Simulation summary

thermal atomic layer deposition of iridium on Ir(111) from alternating pulses of Ir(hfac)(CO)2 and Si2H6, doses: 10 Pa for 2 s then 100 Pa for 10 s, with 5 s purges, hfac: hexafluoroacetylacetonate by a mean-field microkinetic model on RPBE//rev-vdW-DF2 (worse than guessing on published processes) (remark: this model missed its lab check; the model has no sink for the precursor's carbon, so any that stays limits growth; no growth of Ir, with solid Ir3Si4 favoured; that may be false, as this functional puts deposition too far uphill) => net Ir growth per cycle (100 °C) 0.00 atoms/nm², net Ir growth per cycle (200 °C) 0.00 atoms/nm², net Ir growth per cycle (300 °C) 0.00 atoms/nm²